First-principles data

| Compound | Symmetry | System | Theory | Remark | Result |
|---|---|---|---|---|---|
| wurtzite zinc sulfide | - | -1.5% (11-20) biaxial strain | CHGNet 0.3.0 (machine-learned potential) | - | strain energy E<sub>s</sub> 2.560 meV per atom; direction-averaged in-plane stress σ<sub>ip</sub> (positive for tension) -1.337 GPa |
| ScZnGaO<sub>4</sub> | R3m | +1.2% (0001) biaxial strain | r²SCAN | - | strain energy E<sub>s</sub> 2.931 meV per atom; direction-averaged in-plane stress σ<sub>ip</sub> (positive for tension) 3.540 GPa |
| MgPb<sub>3</sub>S<sub>3</sub>Se | R3m | +3% (0001) biaxial strain | BLYP | - | strain energy E<sub>s</sub> 11.85 meV per atom; direction-averaged in-plane stress σ<sub>ip</sub> (positive for tension) 2.226 GPa |
| TaNbI<sub>6</sub>Br<sub>2</sub> | C2 | uniaxially strained by +0.75% along [010] | r2SCAN+D3(BJ) | - | strain energy E<sub>s</sub> 0.414 meV per atom; uniaxial stress (tension positive) 0.505 GPa |
| Sc<sub>2</sub>GaF<sub>9</sub> | P-3m1 | uniaxially strained by -3.6% along [0001], zero transverse strain | GGA-PBEsol | doubtful: two programs disagree under PBEsol | strain energy E<sub>s</sub> 8.632 meV per atom |
| Nb<sub>5</sub>Ni | Cmmm | uniaxially strained by -1% along [001] | MACE-MPA-0 (machine-learned potential) | - | strain energy E<sub>s</sub> 0.814 meV per atom; uniaxial stress (tension positive) -1.536 GPa |
| CaTiPb<sub>2</sub>O<sub>6</sub> | P4mm | -0.75% (001) biaxial strain | PET-OMat-S (machine-learned potential) | - | strain energy E<sub>s</sub> 0.784 meV per atom; direction-averaged in-plane stress σ<sub>ip</sub> (positive for tension) -1.123 GPa |
| PbSn<sub>2</sub>S<sub>3</sub> | P-3m1 | uniaxially strained by -0.75% along [1-100] | GGA-PBEsol | - | strain energy E<sub>s</sub> 0.303 meV per atom; uniaxial stress (tension positive) -0.460 GPa |
| GeS2 | I-42d | +2% biaxial strain in the (100) plane | r²SCAN | - | strain energy E<sub>s</sub> 3.647 meV per atom; direction-averaged in-plane stress σ<sub>ip</sub> (positive for tension) 1.168 GPa |
| CaIrO3-type ferric oxide | - | -1.6% (001) biaxial strain | GGA-PBEsol | doubtful | strain energy E<sub>s</sub> 6.310 meV per atom; direction-averaged in-plane stress σ<sub>ip</sub> (positive for tension) -7.475 GPa |
| Ta<sub>4</sub>N<sub>5</sub> | I4/m | -3% (100) biaxial strain | PET-OMAD-S (machine-learned potential) | - | strain energy E<sub>s</sub> 45.12 meV per atom; direction-averaged in-plane stress σ<sub>ip</sub> (positive for tension) -23.04 GPa |
| Sc<sub>2</sub>ZrTaN<sub>4</sub> | P2/m | uniaxially strained by +1.5% along [001] | PET-OMat-S (machine-learned potential) | - | strain energy E<sub>s</sub> 2.717 meV per atom; uniaxial stress (tension positive) 5.173 GPa |
| LaZn<sub>2</sub> | Imma | -1.5% (010) biaxial strain | PET-MAD-S 1.6 (machine-learned potential) | - | strain energy E<sub>s</sub> 2.369 meV per atom; direction-averaged in-plane stress σ<sub>ip</sub> (positive for tension) -1.153 GPa |
| Tl<sub>3</sub>AsS<sub>3</sub> | R3m | +1.6% (0001) biaxial strain | vdW-DF-cx | - | strain energy E<sub>s</sub> 1.535 meV per atom; direction-averaged in-plane stress σ<sub>ip</sub> (positive for tension) 0.568 GPa |
| Ca<sub>5</sub>B<sub>3</sub>O<sub>9</sub>F | Cm | sheared by +6.75% between the [100] and [010] axes | PET-OMat-S (machine-learned potential) | - | strain energy E<sub>s</sub> 7.095 meV per atom; τ<sub>shear</sub> 2.584 GPa |
| Pt2Si | I4/mmm | +2.4% biaxial strain in the (100) plane | PET-OMat-S (machine-learned potential) | - | strain energy E<sub>s</sub> 10.05 meV per atom; direction-averaged in-plane stress σ<sub>ip</sub> (positive for tension) 4.238 GPa |
| VPd<sub>3</sub> | P6<sub>3</sub>/mmc | +1.5% (0001) biaxial strain | SevenNet-0 (machine-learned potential) | - | strain energy E<sub>s</sub> 4.890 meV per atom; direction-averaged in-plane stress σ<sub>ip</sub> (positive for tension) 3.409 GPa |
| MnPt<sub>7</sub>Si<sub>2</sub> | I4/mmm | uniaxially strained by -1% along [001] | PET-OMat-S (machine-learned potential) | - | strain energy E<sub>s</sub> 0.888 meV per atom; uniaxial stress (tension positive) -1.845 GPa |
| Cu2ZnGeS2Te2 | C2, monoclinic | -1.2% isotropic strain within the (001) plane | PBEsol+D3(BJ) | - | strain energy E<sub>s</sub> 1.907 meV per atom; direction-averaged in-plane stress σ<sub>ip</sub> (positive for tension) -1.230 GPa |
| Ag2Te2O7 | Imma | +0.75% biaxial strain in the (001) plane | GGA-PBEsol | - | strain energy E<sub>s</sub> 0.818 meV per atom; direction-averaged in-plane stress σ<sub>ip</sub> (positive for tension) 1.544 GPa |
| Ba3RhC3N3 | P63/m | +0.8% uniaxial strain along [11-20] | PET-OMat-S (machine-learned potential) | - | strain energy E<sub>s</sub> 0.294 meV per atom; uniaxial stress (tension positive) 0.553 GPa |
| NbNi2 | Fd-3m | -0.8% biaxial strain in the (001) plane | PET-OMat-S (machine-learned potential) | - | strain energy E<sub>s</sub> 1.549 meV per atom; direction-averaged in-plane stress σ<sub>ip</sub> (positive for tension) -2.437 GPa |
| Ti<sub>4</sub>Mn<sub>3</sub>Fe | P4/mmm | +1% (100) biaxial strain | PET-OMat-S (machine-learned potential) | - | strain energy E<sub>s</sub> 2.498 meV per atom; direction-averaged in-plane stress σ<sub>ip</sub> (positive for tension) 2.975 GPa |
| Co4Cu5Ni | P2/m | +0.8% uniaxial strain along [100] | EAM (force field) | - | strain energy E<sub>s</sub> 0.385 meV per atom; uniaxial stress (tension positive) 1.250 GPa |